| formula | symmetry | system | method | remark | result |
|---|---|---|---|---|---|
| PuSb3 | C2/m | - | DFT (r2SCAN) | - | formation energy from the elements -0.44 eV/atom |
| tetragonal Sc3Ge2 | P4/mbm | F(i) center | DFT (r2SCAN) | in a cell of 20 atoms | Eb of one added F atom 5.16 eV; volume change on inserting one F atom 2.5 Å³ |
| BaV2O6 | C222 | - | DFT (r2SCAN) | - | self-trapped electron level depth 1.60 eV; self-trapping energy of the electron polaron 0.63 eV |
| tetragonal Rb3Ge4 | P-4 | - | DFT (r2SCAN) | - | total magnetic moment per atom 0.04 μ_B/atom |
| C15 ZrCo2 | Fd-3m | - | DFT (r2SCAN) | - | largest site-resolved magnetic moment 1.39 μ_B; saturation magnetisation μ_0M_s 0.56 T; abs(P(EF)) 33 %; ferromagnetic stabilization energy relative to the lowest competing magnetic order 49 meV per magnetic atom |
| triclinic FeGe3 | P-1 | - | DFT (r2SCAN) | - | V/N 15.8 Å³ per atom |
| trigonal Sr2TeF2 | P-3m1 | - | DFT (r2SCAN) | - | formation energy from the elements -3.25 eV/atom |
| C36 MgNi2 | P63/mmc | - | DFT (r2SCAN) | - | γ (most stable face and termination) 1.40 J/m^2; work function of the most stable termination of the lowest-energy surface 3.69 eV |